When ZrSSe [No. 12] (ε_[010] = +0.75%, uniaxial) is calculated with HSE06@PBE, the calculated smallest direct gap is 1.330 eV.

When YScAlN₃ [No. 8] (ε_[010] = +2%, uniaxial) is calculated with GGA-PBEsol, the calculated smallest direct gap is 0.855 eV.

We ran GLLB-SC on Zr3Ge3N8 [R3] and found that its calculated smallest direct gap is 2.561 eV.

When ZrPtS₄ [No. 10] (ε_[010] = +1.2%, uniaxial) is calculated with HSE06@PBE, the calculated smallest direct gap is 1.765 eV.